## C on Si's site with added H near the interface of Si3N4 on Si(001), 3.8 Å into the Si from interface 1
HSE06 results
remark: one site in one model; not checked against measurements
H binding energy at fixed charge state q = 0 (free-atom reference, positive = bound): 2.12 eV
binding energy relative to an isolated H atom with the Fermi level at the Si valence band maximum (positive = bound): 3.37 eV
H detachment energy to a free atom (electron chemical potential at Si midgap, positive if bound): 2.80 eV
dissociation energy to release a free H atom with the Fermi level at the CBM of Si (positive if bound): 2.24 eV

## near-interfacial C_i defect in the Al₂O₃-on-4H-SiC(0001) structure, 1.7 Å into the amorphous Al2O3 from interface 2, the C face, (000-1), of 4H-SiC against Al2O3, bonded to 1 Al + 2 O at charge 0, bonded to 2 Al + 1 O at charge -4
HSE06 results
remark: one site in one model; involves a charge that breaks a bond of the interface's own; the defect moves or rebonds away from this site
total spin moment in charge state -2: 0.00 μ_B
nearest-neighbour distance of the C atom (C–O), q = -2: 1.255 angstrom
IAO atomic charge of C for the defect in charge state -2: 0.29 e

## amorphous In-Zn-O with In:Zn = 1:2, Zn atom (with a share of the trapped electrons; neighbours O at 1.97, 2.03 and 2.06 Å; nearest metal In at 2.64 Å; 1.96 Å from the defect) at an O vacancy with one H 4.2 Å away (charge -1; as H on metal; the missing O was bonded to 2 In and 2 Zn; the metals nearest to the vacant site are In at 1.6 Å, Zn at 2.0 Å, Zn at 2.5 Å, In at 3.1 Å and Zn at 3.3 Å)
r2SCAN results
remark: a learned potential made the glass; it may ionize in a larger cell; metals trap two of the electrons, and in HSE06 such forms are almost never as stable as charge +1
increase in s-electron count within the atomic sphere relative to the same atom without the defect: 0.07

## Si vacancy defect near the (001) Si/Al₂O₃ interface, 8.6 Å into the Si from interface 1, the upper (001) face of Si against Al2O3, at a site bonded to 4 Si, Fermi level at the VBM of Si, against Si
HSE06 results
remark: one site in one model; not checked against measurements
defect formation energy in charge state -2: 5.78 eV

## single adatom of W on Mo(110) with one quarter of its top-layer sites taken by Ge
transition-state theory on r²SCAN+rVV10 results
remark: not checked against measurements; the added element's arrangement is assumed
hop frequency per pathway in the easiest direction at 25 °C: 2.2e-06 s⁻¹
hop frequency per pathway in the easiest direction at 100 °C: 0.0088 s⁻¹
hop frequency per pathway in the easiest direction at 250 °C: 120 s⁻¹
hop frequency per pathway in the easiest direction at 400 °C: 22000 s⁻¹

## interstitial H in amorphous In-Zn oxide (In:Zn = 5:1), 174-atom sample no. 6, Fermi level at the conduction band minimum, against ½H2
HISS results
remark: a learned potential made the glass; the activation energy is too high, to judge by measurements
E_f + Em (lowest formation energy, long-range migration barrier), q = +1: -0.01 eV

## the gas-phase silylation NbBr5 + SiHCl3 → Nb(SiCl3)Br4 + HBr
r²SCAN-D4//ωB97X-D3(BJ) results
remark: not checked against measurements
activation enthalpy ΔH‡ at 298 K for the singlet pathway from isolated reactants: 116.6 kJ mol⁻¹

## the reaction HfCpCl3* → HfCpCl2* + Cl* on Hf/N-terminated HfN(100)
rev-vdW-DF2 results
remark: this method puts whole depositions too far uphill
energy of reaction with all species adsorbed separately: -0.01 eV

## amorphous Ga-Zn oxide (Ga:Zn = 2:1), Ga atom (neighbours O at 1.84, 1.84, 1.84 and 1.92 Å; nearest metal Ga at 3.03 Å; 4.82 Å from the defect) at an O vacancy (charge +1; the missing O was bonded to 2 Ga and 1 Zn; nearest metals Ga at 1.7 Å, Ga at 1.8 Å, Zn at 2.1 Å, Zn at 3.1 Å and Ga at 3.3 Å)
r2SCAN results
remark: not checked against measurements; a learned potential made the glass; this method's Ga and In couplings were 30 to 70% too small in two measured radicals; the isotropic part lacks core polarization; this form is never the stable one in HSE06
isotropic ⁶⁹Ga hyperfine interaction A_iso: 91.2 MHz
smallest-magnitude ⁶⁹Ga A-tensor principal value: 89.3 MHz
intermediate-magnitude principal value of the ⁶⁹Ga hyperfine tensor: 89.6 MHz
principal value of A(⁶⁹Ga) with the largest magnitude: 94.8 MHz

## bare AlN(10-10), band of the Al-N stretch of N bonded to Al and two C (one mode per cell) at the reacting site after the step Hf(NMe2)4 → Hf(NMe2)3* + NMe2*, 0.9 nm² cell
PBEsol results
remark: not checked against measurements; the product may have lower forms; less sure, as it couples to atoms that were held
integrated IR absorption intensity per cell, polarised along the surface normal: 1.8 km/mol

## Ga1 N1, pair made of a Fe-on-Ga substitution and a S-on-N substitution, charge 0, Cs symmetry, local vibrational mode: the 2nd highest of 3, in a phonon gap
r2SCAN results
fraction of the mode's kinetic energy localized on the defect's S atom: 0.75
mode KE fraction on one Ga (2.23 Å from defect S): 0.12
mode KE fraction on one Ga (2.24 Å from defect S): 0.09
polar angle θ of the displacement relative to c (defect S): 84 °

## step Ir(C8H12)* + O* → Ir(cyclo-CCH₂CH₂CHCHCH₂CH₂CH)* + OH* on Ir(100), cod: 1,5-cyclooctadiene
RPBE//rev-vdW-DF2 results
remark: this method puts whole depositions too far uphill
energy of reaction with all species adsorbed separately: 0.26 eV

## F-terminated β-Ga₂O₃(010) (11.6 F/nm²), ligand transfer F* + AlCl(CH3)2 → Cl* + AlF(CH3)2, which hands Cl to a top Ga atom (originally bonded to 3 F and 2 O), 1.37 nm² cell
HSE06-D3(BJ)//r²SCAN+rVV10 results
remark: r2SCAN+rVV10 missed its lab check on barriers; a higher saddle may lie on the way; a lower path may exist; a more strongly bound state lies off this path; the ligand ends on another atom; the surface is metastable, as it has a lower form
overall activation barrier including product desorption (maximum energy increase from any state to a subsequent one): 1.68 eV

## tetragonal SrTiO₃, Ni-on-Ti substitution, net spin 1 μB at charge -1 and 2 μB at charge -2
DD-r²SCAN results
remark: one charge is never the lowest (negative U); the carrier changes its orbital on the way; depends on the cell's size; may include a distortion of the host itself; such barriers missed their lab check, and real ones can be far lower
ΔEb for electron capture, q = -1 (classical, from potential energy curves along the configuration coordinate): 0.44 eV
Marcus activation energy for electron capture by the defect in charge state -1: 0.57 eV
Eb (Marcus), hole capture, q = -2: 0.01 eV

## alpha-quartz SiO₂, pair made of an Al-on-Si substitution and a Sn-on-Si substitution, charge 0, C1 symmetry, atom: the defect's Al, with 4 O as neighbours
r2SCAN results
ωE (stiffest axis, all other atoms clamped): 608 1/cm
Einstein wavenumber along the intermediate principal axis (all other atoms fixed): 507 1/cm
Einstein-oscillator wavenumber ν̃_E for one atom vibrating along its axis of smallest force constant in an otherwise rigid lattice: 389 1/cm

## F occupying the oxygen site in a-InGaZnO₄, at an O site originally bonded to Ga at 1.92 Å, Zn at 2.00 Å, Ga at 2.11 Å, In at 2.25 Å
HSE06 (relaxed in HSE06) results
remark: a learned potential made the glass; not checked against measurements; one site in one model
Fermi level, counted upwards from the conduction band minimum, at which the ion takes two electrons and parts into a neutral O vacancy and a distant ion (charge +1): 0.83 eV

## In-Ga-Zn oxide (amorphous, 2:1:2 metal atomic ratio), O atom (of those within 4 Å) whose 1s level changes most at an O vacancy holding one H (charge +1)
r2SCAN results
remark: such values missed their lab check; a learned potential made the glass; some sites include a lasting rearrangement of the glass
¹⁷O NMR quadrupolar coupling magnitude abs(C_Q), averaged over 21 sites: 3.41 MHz
smallest absolute ¹⁷O NQCC (C_Q) of 21 oxygen sites: 1.54 MHz
greatest magnitude of C_Q = e²qQ/h for ¹⁷O among 21 sites: 5.92 MHz
1σ width of the distribution of oxygen-17 quadrupolar coupling (C_Q) magnitudes over 21 sites: 1.25 MHz

## gaseous MoCl5(thf), name: pentachloro(tetrahydrofuran)molybdenum
ωB97X-D3(BJ) results
Mo Hirshfeld charge: 0.66 e
lowest Hirshfeld partial charge on any Cl atom: -0.21 e
maximum Hirshfeld atomic charge q_max(Cl): -0.13 e
summed Hirshfeld atomic charges of the THF ligand: 0.22 e
unpaired spin population on molybdenum from Hirshfeld analysis: 0.78
minimum Hirshfeld spin population on any Cl atom: -0.01

## O-vacancy–2H complex near the interface of an orthorhombic Hf₀.₅Zr₀.₅O₂(100) layer on amorphous Al₂O₃, 0.7 Å into the amorphous Al2O3 from interface 1
HSE06 results
remark: one site in one model; not checked against measurements
binding energy (positive if bound) relative to 2 separate atoms of interstitial H 5.4 Å into the amorphous Al2O3 (Fermi level at the CBM of orthorhombic Hf0.5Zr0.5O2): 0.77 eV

## surface-fluorinated monoclinic HfO₂(1̄11) (F areal density 18.3 nm⁻²), one impact of a neutral 25 eV Ar atom, incident at 30° from the normal, on a line that passes 1.02 Å from F 1.2 Å above the top and 1.97 Å from F 1.0 Å above the top, slab at 0 K, depths below the host's highest atom, negative above it
r²SCAN molecular dynamics results
remark: one trajectory, not a mean
projectile depth at 1.2 fs: -4.77 angstrom
projectile depth at 7.1 fs: -4.20 angstrom
projectile depth at 13 fs: -3.64 angstrom
projectile depth at 18.9 fs: -3.09 angstrom
projectile depth at 25 fs: -2.57 angstrom
projectile depth at 27.5 fs: -2.38 angstrom

## (0001)-oriented LaF₃ surface, ligand transfer F* + AlCl(CH3)2 → Cl* + AlF(CH3)2, which hands Cl to a top La atom (originally bonded to 9 F; already with 2 Cl in place of as many F), 1.33 nm² cell
r²SCAN+rVV10 results
remark: this method missed its lab check on barriers; a higher saddle may lie on the way; a lower path may exist; a more strongly bound state lies off this path; the saddle may be that of another motion
overall activation barrier including product desorption (maximum energy increase from any state to a subsequent one): 2.00 eV

## surface formed when 4.7 F atoms per nm² are added to clean Ge(100) with p(2×2) dimer buckling, recoil ejection of GeF from the surface, kick along the outward normal to the group GeF as a whole, which has 3 Ge-Ge bonds to the surface and whose Ge lies 1.64 Å below the highest atom, 1.28 nm² cell at 0 K, one trajectory after a recoil of 6.046 eV
r²SCAN molecular dynamics results
ΔE_pot(t = 165.71 fs): 4.53 eV
ΔE_pot(t = 208.21 fs): 4.71 eV

## reconstructed variant of F-bearing amorphous Al₂O₃, one impact of a neutral 35 eV Ar atom, incident along the normal, aimed at a point 0.1 Å from the middle of the widest gap between the top atoms, on a line that passes 0.39 Å from Al 1.4 Å below the top and 1.55 Å from O 0.9 Å below the top, slab at 0 K, depths below the host's highest atom, negative above it
r²SCAN molecular dynamics results
remark: one trajectory, not a mean; a learned potential made the glass
projectile kinetic energy at 64.6 fs: 1.89 eV
projectile kinetic energy at 107 fs: 2.06 eV
projectile kinetic energy at 147.3 fs: 2.12 eV
projectile kinetic energy at 168.3 fs: 2.12 eV
projectile kinetic energy at 207.4 fs: 2.16 eV

## SiHI₃* on PF₃-precovered Ni-terminated δ-Ni₂Si(100) (cell axes ordered b < a < c, 2.9 PF₃ per nm²), 1.05 nm² cell
r²SCAN+rVV10//rev-vdW-DF2 results
remark: the same calculation in rev-vdW-DF2 missed its lab check on clean surfaces; the layer rearranges into a higher form than its reference, and a lower one may exist; an adsorbate has partly split; an adsorbed state may be short-lived; it may split as it lands
adsorption energy penalty vs. the clean surface (positive = weaker binding): 0.05 eV

## C substituting for Si at the coincidence interface of C54 TiSi2(001) with N-terminated wurtzite AlN(000-1), one solute atom per 0.79 nm², matched at 4:9 surface cells, rotated by 0.1°, AlN strained by 2.5% and 1.9%, with a the shortest axis and c the longest
r2SCAN results
remark: this method missed its lab check; an idealized interface, with no sites tried inside the AlN; a lower, rearranged form isn't counted; the conductor would break within itself first; the fracture surfaces are metastable
ΔW_sep per solute atom (Rice-Wang), solute on the TiSi₂ fracture surface, negative for embrittlement: -0.47 eV
areal change in work of separation caused by the solute (negative if embrittling), solute on the TiSi₂ fracture surface: -0.10 J m-2

## F–Si(100)(2×1) with one Si–F bond per dimer atom, Cl atom (bonded to Al; Cl-Al 2.12 Å; one of 2 alike) of intact adsorbed AlCl3, coverage 0.85 per nm²
HSE06 ΔSCF on r²SCAN+rVV10 geometries results
remark: its lab check passed, but had no case like this; at best metastable, as a reacted form is lower
Cl 2p3/2 binding energy (referenced to the vacuum level of the adsorbate-free surface, calibrated to one measured line): 204.96 eV

## one O atom on free-standing graphene with a divacancy whose 4 rim atoms are replaced by O
r²SCAN+rVV10 results
remark: bonds of the sheet break open; a lower site may be missing; only between two bound sites, not for getting free; changing places with one of the sheet's atoms may be far easier; changing places with one of the sheet's atoms is probably far easier
zero-point correction to the barrier for crossing the sheet from where the species lands: -0.01 eV

## ZrSiO4 [I41/amd], vanadium (V, which isn't a vacancy) on Si's site
r2SCAN results
Bader charge of the V atom in charge state +1: 2.28 e
Bader charge of the V atom in charge state 0: 2.10 e
Bader charge of the V atom in charge state -1: 1.86 e
Bader charge of the V atom in charge state -2: 1.63 e

## Sn_4/1T-HfS₂ (monolayer), lowest flat-lying form
r²SCAN+rVV10 results
minimum Sn–Sn distance within the cluster: 2.99 angstrom
nearest-neighbor distance to a surface S atom: 2.58 angstrom
qB(cluster): 1.21 e
net Hirshfeld spin moment of the cluster: 0.0 μ_B
adhesion energy from a single-point free-cluster reference at the supported geometry (positive if bound): 1.79 eV

## HCO/ZrSi₂(021) (c < a < b setting, Si-terminated)
rev-vdW-DF2 results
net adsorbate charge (Bader partitioning of the electron density): -1.12 e
ΔWF on adsorption, 0.92 nm² per adsorbate: -0.04 eV
upper end of the adsorbate's harmonic vibrational spectrum: 2878 1/cm

## aqueous-phase conversion of [WO₂(C₂HO₄)(C₂O₄)(OH)]²⁻ to [WO(C₂O₄)₃]²⁻ with uptake of one C₂H₂O₄ and release of 2 H₂O, ligand, in any protonation state: oxalate
r²SCAN-D4/SMD//B3LYP-D4 with 12 explicit outer waters results
remark: not checked against measurements, and ωB97M-V/SMD's mean absolute error on binding constants is 2.5 log units
log_10 K (25 °C): -4.4

## [Rh(SO₄)(H₂O)₅]+ in water, octahedral, singlet, ligand bound by 1 sulfuryl O; ligand, in any protonation state: sulfate
B3LYP-D4/C-PCM with no outer waters results
O–H bond length of the H with the most positive partial charge: 0.975 angstrom
zero-point energy correction: 388.3 kJ mol⁻¹
coordination number of Rh: 6